Task: estimate the ωB97M-V/SMD//B3LYP-D4 result for Si-Ge bond oxidation by H$_{2}$O$_{2}$ + F⁻ (aqueous, SiGe cluster model SiH$_{2}$(GeH$_{3}$)-GeH$_{3}$) (stepwise oxidation mechanism, with 3 additional explicit waters, etchant as a preformed complex at 1 M) (remark: this method missed its lab check; the change with temperature is unreliable; ωB97M-V's barriers for Ge and SiGe are far above those from measured etch rates).
Answer: Gibbs energy of activation at 80 °C taken as the largest increase from the reactants or any preceding minimum 116.5 kJ mol⁻¹ and common logarithm of the transition-state theory (TST) rate per bond per second with 1 molar pre-associated etchant at 80 °C -4.4